Simulation summary

Ag8As in I4/mmm, No. 139 / DFT-LDA / D(E) averaged from about 0.2 eV below to about 0.2 eV above EF: 0.286 states/eV per atom
SrRuNiSi2 in I-4m2, No. 119 / GGA-PBEsol / D(E) averaged from about 0.2 eV below to about 0.2 eV above EF: 0.392 states/eV per atom / shear modulus (VRH average): 70.91 GPa / polycrystalline Young's modulus (Hill): 171.3 GPa / elastic constant C11: 214.7 GPa / elastic constant C12: 86.81 GPa / elastic constant C13: 60.66 GPa
Y6RuRh5 in Cmmm, (010) surface, 14.3 Å film / r2SCAN meta-GGA / D(E) averaged from about 0.2 eV below to about 0.2 eV above EF: 0.557 states/eV per atom
Y3PtAl3Ge2 (10-10) in P-62m, No. 189, slab thickness = 12.0 Å / GGA-PBEsol / D(E) averaged from about 0.2 eV below to about 0.2 eV above EF: 0.272 states/eV per atom
CoCu2 (001) in I4/mmm, No. 139, slab thickness = 5.5 Å / r2SCAN meta-GGA / D(E) averaged from about 0.2 eV below to about 0.2 eV above EF: 0.686 states/eV per atom / electron spin polarization in an energy window around EF: -54.77 % / maximum site-projected spin moment: 1.855 Bohr magnetons
Zr2PdAl3 (10-10) in P63/mmc, No. 194, slab thickness = 9.2 Å / GGA-PBEsol / D(E) averaged from about 0.2 eV below to about 0.2 eV above EF: 0.930 states/eV per atom
RuAl8 in I4/mmm, (110) surface, 11.9 Å film / DFT-LDA / D(E) averaged from about 0.2 eV below to about 0.2 eV above EF: 0.479 states/eV per atom
TiNb2N3 in P-6m2, No. 187 / BEEF-vdW / D(E) averaged from about 0.2 eV below to about 0.2 eV above EF: 0.426 states/eV per atom
Y2Ga2Se in R-3m, No. 166 / r2SCAN meta-GGA / D(E) averaged from about 0.2 eV below to about 0.2 eV above EF: 0.216 states/eV per atom
CoZnSn, (100) film, approximately 10 Å thick, indexed in the ordered unit cell, with Cu on the outermost Co sites / r2SCAN meta-GGA / D(E) averaged from about 0.2 eV below to about 0.2 eV above EF: 0.484 states/eV per atom
Sc5Co4Cu in P4/mmm, (110) surface, 8.7 Å film / HSE06 hybrid DFT / D(E) averaged from about 0.2 eV below to about 0.2 eV above EF: 0.571 states/eV per atom
Ta6VFe in I4/mmm, No. 139 / GAM / D(E) averaged from about 0.2 eV below to about 0.2 eV above EF: 1.089 states/eV per atom
SrInP (110) in P4/nmm, No. 129, slab thickness = 9.1 Å / vdW-DF-C09 (remark: doubtful) / D(E) averaged from about 0.2 eV below to about 0.2 eV above EF: 0.235 states/eV per atom
La2AgSi2 (010) in C2/m, No. 12, slab thickness = 6.6 Å / r2SCAN meta-GGA / D(E) averaged from about 0.2 eV below to about 0.2 eV above EF: 0.714 states/eV per atom
Sc3Pd2Zn, (110) film, ca. 9 Å thick / BEEF-vdW / D(E) averaged from about 0.2 eV below to about 0.2 eV above EF: 0.820 states/eV per atom
CaPt2AlGe (100) in P4/nmm, No. 129, slab thickness = 6.1 Å / GGA-PBEsol (remark: doubtful) / D(E) averaged from about 0.2 eV below to about 0.2 eV above EF: 0.514 states/eV per atom